DFT results

Within r2SCAN+rVV10, C5H11Cl2N3 in P21 is found to have a carbon 2p occupation number per atom of 2.8, a centroid of the occupied C 2p PDOS (E_VBM = 0) of -5.08 eV, a hydrogen 1s occupation number per atom of 0.6, a centroid of the occupied H 1s PDOS (E_VBM = 0) of -6.21 eV, a nitrogen 2p occupation number per atom of 3.7 and a centroid of the occupied N 2p PDOS (E_VBM = 0) of -6.55 eV.
Within HSE06, SrPbSiS4 in P21/m is found to have a calculated band gap of 3.3 eV.
Within r2SCAN+rVV10, CsHoS2 in R-3m is found to have a me* (∥ ab) of 0.43 m0 and a conduction-band effective mass along c of 0.55 m0.
FeCoAl12 in Amm2 was studied in r²SCAN, where its volume-normalized absorption cross section of a small nanosphere in water (400–700 nm) equals 7.6 μm²/μm³ and its volume-normalized absorption cross section of a small nanosphere in water (700–1350 nm) equals 2.6 μm²/μm³.